Compound & Symmetry & Case & Theory & Remark & Result & observed \\
\hline
cubic ordered PbTe₀.₂₅S₀.₇₅ & #221 & - & LDA & doubtful: it includes the strain energy of another functional's geometry & ΔE_mix vs. Fm-3m PbS and Fm-3m PbTe 73.70 meV per atom & - \\
monoclinic Na₈TiSn₃O₁₂ (sodium titanium tin oxide) & #5 & - & r2SCAN+D3(BJ) & - & electron effective mass m* 0.71 m0 & - \\
tetragonal HfO₂ (hafnium oxide) & #137 & - & r²SCAN & doubtful: it includes the strain energy of another functional's geometry & formation enthalpy -3.9 eV per atom & HfO2 (monoclinic, P21/c): formation enthalpy = -1144.7 kJ/mol, or -3.9547 eV/atom (298 K) \\
wurtzite OZn & - & (10-10) face, thickness t = 11.4 Å & PW91 & - & γ_surf 1.1 J/m² & - \\